α-cristobalite SiO2(101) with 4.9 single silanols per nm², band of the Si-O stretch of OH bonded to Ru and Si (one mode per cell) at the reacting site after the step O-H* + Ru(EtCp)(dmpd) → O-Ru(EtCp)* + Hdmpd (dmpd = 2,4-dimethylpentadienyl), 1.6 nm² cell; rev-vdW-DF2 (remark: not checked against measurements; the product may have lower forms); infrared intensity (per cell, field normal to the surface): 39 km/mol